DFT results

compound & theory & remark & result \\
\hline
6H-SiC(000-1)/TaNi$_2$Ga interface & r2SCAN meta-GGA & - & interfacial energy 1.60 J/m^2 \\
hexagonal BeO(11-20) on a hexagonal WC(10-10) substrate & r²SCAN+rVV10 & this method missed its lab check & bulk-crystal DC dielectric constant of the film material in the thickness direction 6.71; bulk high-frequency dielectric constant of the film material along the film normal 2.95 \\
a-ZrO$_2$–crystalline V$_3$TaC$_4$ interface, with 7 O/nm² at the interface & r2SCAN meta-GGA & a learned potential made the glass & Φ$_m$ of the separated electrode 5.674 eV \\
Pnma GeSe(001) on C2/m AlNbO4(20-1) & r²SCAN+rVV10 & - & work of separation 0.44 J/m^2; d$_{min}$ (film–substrate) 2.06 Å; interface dipole 0.35 eV \\